Calculated properties

Task: estimate the HSE06 result for Cu3InSb2 [Cmcm].
Answer: calculated E_gap 0.00 eV

Q: What does PBEsol give for PdSiTe [No. 29]?
A: The B0 is 113 GPa.

Task: estimate the MGGAC result for In4AlP4Sb [Imm2] (at 2 GPa) (remark: doubtful).
Answer: harmonic average of the effective mass of holes over crystal directions 0.300 m0

Task: estimate the PET-OMat-S (machine-learned potential) result for Mn8Ga [No. 139].
Answer: mean atomic volume 11.2 Å³/atom

Q: What does r²SCAN give for YB12 [No. 225]?
A: The N(E) within ~0.4 eV of EF is 0.073 states/eV per atom.

Q: What does r2SCAN+rVV10 give for SrScIr2Ga2 [P-3m1]?
A: The formation energy is -0.76 eV/atom.

Task: estimate the PBEsol result for YScCO [No. 186] (remark: without LO-TO splitting).
Answer: highest-frequency Γ mode without LO–TO splitting 632 cm⁻¹

Task: estimate the PBEsol result for IrCu6 [R-3m].
Answer: mean atomic volume 11.9 Å³/atom

Q: What does HSE06 give for Sr5SSe4 [No. 71]?
A: The calculated E_gap is 3.14 eV.

Q: What does SevenNet-0 (machine-learned potential) give for CaBeSbH [No. 156]?
A: The B0 is 49 GPa.

Q: What does PBEsol give for LaCuF4 [P4/mmm]?
A: The formation energy is -2.93 eV/atom.

Task: estimate the HSE12s result for CaCu2S2 [No. 164].
Answer: electron band mass 0.23 m0

Q: What does BLYP give for WPt2Se4STe [Cm] (remark: doubtful: it includes the strain energy of another functional's geometry)?
A: The formation energy is -0.16 eV/atom.

Task: estimate the PBEsol+DMFT result for Zr2MnIn [No. 123].
Answer: largest long-lived d-shell local moment in the paramagnetic state 0.249 μ_B, maximum instantaneous local moment of a d shell 1.854 μ_B and quasiparticle mass enhancement 1/Z 1.146

Task: estimate the MACE-MPA-0 (machine-learned potential) result for La3Mg4Lu [No. 123].
Answer: mean atomic volume 29.8 Å³/atom

Task: estimate the vdW-DF-cx result for SbSe2 [No. 166].
Answer: N(E) within ~0.2 eV of EF 0.626 states/eV per atom

Q: What does r²SCAN give for Hg5S4Te [No. 82]?
A: The mean atomic volume is 27.8 Å³/atom.

Q: What does MACE-MPA-0 (machine-learned potential) give for ScSi [No. 62]?
A: The B0 is 94 GPa.

Q: What does PBEsol give for Pb2MgCdSn2Se6 [No. 5] (under biaxial strain of -0.5% in the (010) plane)?
A: The mean atomic volume is 25.3 Å³/atom.

Task: estimate the PBEsol result for CrNi6Sb [P4/mmm] (-0.8% uniaxial strain along [110]).
Answer: lattice parameter a 3.587 Å, length of lattice vector c 7.173 Å, density 9.463 g/cm3, mean nearest-neighbour (NN) spacing 2.476 Å, shortest Sb nearest-neighbour distance 2.525 Å and longest Sb bond length in the first coordination shell 2.616 Å

Q: What does PBEsol give for NiAg8 [No. 139]?
A: The calculated E_gap is 0.00 eV.

Q: What does PBEsol give for AgCuIn2S4 [I-42m]?
A: The formation energy is -0.47 eV/atom.

Q: What does mTASK give for MgB2O4 [I4/m]?
A: The electron band mass is 0.58 m0.

Q: What does PET-OMat-S (machine-learned potential) give for RbCrTe2 [C2/c]?
A: The elastic Debye temperature θD is 93.43 K.